PBEsol gives Sc2SeS (space group P4/mmm, no. 123) a DOS within ~0.4 eV of EF of 0.533 states/eV per atom, an ω_max(Γ) of the simulation cell of 288.6 cm⁻¹ and a mixing energy relative to ScS and ScSe in the Fm-3m structure of 28.75 meV per atom.